{"compound": "As4GeSiZn2", "space_group": "I-4, #82", "system": "carriers: electrons", "method": "a thermal average over PBEsol's bands (fitted to HSE06's, with spin-orbit coupling)", "HSE06 conductivity effective mass of electrons [m_0]": 0.199}
{"compound": "HfNiSi", "space_group": "P-62m", "method": "r²SCAN", "K0 [GPa]": 180}
{"compound": "PbTeTi6 (201) surface", "space_group": "Pm-3, #200", "method": "r2SCAN+rVV10", "work function φ [eV]": 3.95}
{"compound": "Zn2SiAs3", "space_group": "Imm2", "method": "r²SCAN", "modulus of rigidity [GPa]": 36, "Young's modulus E [GPa]": 93}
{"compound": "Sc6ZrN7", "space_group": "C2/m", "method": "r²SCAN", "modulus of rigidity [GPa]": 173, "Young's modulus E [GPa]": 411}
{"compound": "Ag3Li5O12Ti4", "space_group": "C2/m, #12", "method": "HSE06", "electronic contribution to the dielectric constant": 4.97, "frequency of the lowest-lying optic mode at the zone centre [cm⁻¹]": 61, "max. Gamma-point phonon frequency (incl. LO/TO splitting) [cm⁻¹]": 763}
{"compound": "Au3Cu3Nb2Se8", "space_group": "P-43m, #215", "method": "HSE06", "calculated band gap Eg [eV]": 1.96}
{"compound": "As2PdSi6", "space_group": "R-3m, #166", "method": "r²SCAN", "atomic volume [A^3/atom]": 20.2}
{"compound": "HfTiN2", "space_group": "R-3m", "method": "r²SCAN", "magnetic moment [μ_B/atom]": 0.00}
{"compound": "AlCuGa", "space_group": "F-43m, #216", "method": "r²SCAN", "ρ [g/cm^3]": 5.70, "energy above the lowest-energy combination of other phases [meV atom⁻¹]": -7, "cohesive energy per atom [eV atom⁻¹]": 3.61, "density of states at the Fermi energy [per eV per atom]": 0.25}
{"compound": "AcPSe3", "space_group": "P2_1/m, #11", "method": "r2SCANh", "ΔHf [eV atom⁻¹]": -1.32}
{"compound": "TiV2Cu", "space_group": "P4/nmm", "system": "(104) surface", "method": "r²SCAN", "surface energy γ [J/m^2]": 2.23}
{"compound": "C6Na3S", "space_group": "P2_1/m, #11", "method": "PBEsol", "ΔHf [eV atom⁻¹]": -0.29}
{"compound": "K3OI", "space_group": "Pm-3m", "system": "temperature: 900, bands: hse06, carriers: holes, doping: 19", "method": "r2SCAN's bands fitted to HSE06's (with spin-orbit coupling)", "HSE06+SOC band gap of the bands used [eV]": 2.29}
{"compound": "P2SSc3", "space_group": "P6_3/mmc, #194", "system": "spin-orbit: if heavy", "method": "r²SCAN", "minimum over directions of the phonon-limited resistivity ρ at 300 K (r2SCAN, with SOC correction if any) [μΩ cm]": 11.91, "maximum-to-minimum directional resistivity ratio from r2SCAN with any spin-orbit coupling correction": 9.45, "phonon contribution to the resistivity at 77 K from Ziman's formula with the r2SCAN functional and any spin-orbit coupling (SOC) correction [μΩ cm]": 1.37, "d ln ρe-ph/dT at T = 300 K (r2SCAN, SOC-corrected where applicable) [% per K]": 0.409, "Drude relaxation time at 300 K (r2SCAN, with any spin-orbit correction) [fs]": 25.4, "Drude plasma frequency calculated with r2SCAN [eV]": 3.37}
{"compound": "PdPtS2", "space_group": "Pmmm, #47", "system": "temperature: 300", "method": "Boltzmann equation in the hybrid HSE06", "directionally averaged HSE06 κL at 300 K [W/mK]": 66.0, "min. principal κL (300 K, BTE, HSE06) [W/mK]": 53.04, "max/min LTC anisotropy at 300 K (DFT-HSE06 + BTE)": 1.65, "average phonon broadening relative to mode frequency at 300 K from the BTE with the HSE06 hybrid functional [%]": 0.20, "coherence fraction κC/κL at 300 K (HSE06, BTE) [%]": 0.00}
{"compound": "Au2Pd7Y3", "space_group": "P2/m, #10", "method": "r2SCAN+rVV10", "ΔHf [eV atom⁻¹]": -0.91}
{"compound": "InLaTe (103) surface", "space_group": "P4/nmm, #129", "method": "r2SCAN+rVV10", "work function φ [eV]": 3.73}
{"compound": "L12 trinickel silicide", "method": "r²SCAN", "direction-averaged CLTE at 300 K (full QHA with r2SCAN) [×10⁻⁶ K⁻¹]": 11.8, "proportion of the positive part of the thermal expansion coefficient α at 300 K cancelled by phonons with Grüneisen parameter γ < 0, from the r2SCAN functional [%]": 0.00, "Young's modulus × (r2SCAN average linear CTE at 300 K)² [J/(m³ K²)]": 37.3, "experiment": "linear thermal expansion coefficient = 9 10⁻⁶/K (300 K)"}
{"compound": "Cs2S3Sn2", "space_group": "I2_13, #199", "method": "r²SCAN", "atomic volume [A^3/atom]": 41.0}
{"compound": "B3C3LiMg (0001) surface", "space_group": "P6_322, #182", "method": "r²SCAN", "work function φ [eV]": 3.10}
{"compound": "Lu2O7Pb4", "space_group": "Iba2, #45", "method": "r2SCANh", "atomic volume [A^3/atom]": 18.8}
{"compound": "CuInSTe", "space_group": "I2_12_12_1, #24", "method": "r2SCAN+rVV10", "a-axis lattice thermal conductivity at 300 K (r2SCAN, phonon BTE) [W/mK]": 6.07, "b-axis lattice thermal conductivity at 300 K from the Boltzmann transport equation with r2SCAN [W/mK]": 5.79, "κph ∥ c (300 K, BTE, r2SCAN) [W/mK]": 4.57, "phonon mean free path at 50% cumulative lattice thermal conductivity at 300 K (BTE, r2SCAN) [nm]": 100.6, "isotopically pure average lattice thermal conductivity at 300 K (r2SCAN, BTE) [W/mK]": 5.54, "four-phonon scattering rate of heat-carrying phonons normalized to their total rate at 300 K (Boltzmann equation, r2SCAN functional) [%]": 19.5}
{"compound": "La2MgC4", "space_group": "P4/mbm", "method": "r²SCAN", "K0 [GPa]": 99}
{"compound": "GeNi3O8", "space_group": "R-3m, #166", "method": "r²SCAN", "modulus of rigidity [GPa]": 79, "Young's modulus E [GPa]": 197}
{"compound": "nickel disilicide", "space_group": "Fm-3m, #225", "method": "Meep, on r2SCAN", "image contrast of the mask's dense lines [%]": 92.8, "mask-induced best-focus difference between two pitches [nm]": 7.0}
{"compound": "In5S6", "space_group": "P-3m1, #164", "method": "r²SCAN", "atomic volume [A^3/atom]": 24.6}
{"compound": "AcPb3", "space_group": "Cmcm, #63", "method": "r²SCAN", "magnetic moment [μ_B/atom]": 0.00}
{"compound": "lithium metaborate", "space_group": "Pbcm, #57", "system": "gap: HSE06, wavelength: 589, thickness: 500", "method": "r2SCAN with independent particles and HSE06's gap, at 589 nm", "index of refraction at λ = 589 nm (if hν is below the direct bandgap)": 1.60, "optical birefringence at λ = 589 nm (provided ħω is below the direct bandgap)": 0.099}
{"compound": "CrMo2N6H6", "space_group": "P63/mcm", "method": "r2SCAN+rVV10", "magnetic moment [μ_B/atom]": 0.00}
{"compound": "ordered In2.5Ga0.5O4", "space_group": "F-43m, #216", "method": "r2SCAN+rVV10", "atomic volume [A^3/atom]": 13.4}
{"compound": "RhSn", "space_group": "P6/mmm", "system": "(0001) surface", "method": "r²SCAN", "work function φ [eV]": 4.49}